Calculated properties

transition state in the aqueous cleavage of the B-F bond of [BF3-F]⁻ by water (helped by HF), 3 further explicit waters, etchant at 1 mol/L, direct path with no adduct; at this point: B-O forms, B-F breaks and 3 H transfers / ωB97M-V/SMD//B3LYP-D4 / WBI of the B–F bond to the leaving group 0.15 / IAO atomic charge at the B centre 1.15 e / q_IAO(leaving F) -0.59 e / WBI of the forming B–O bond 0.14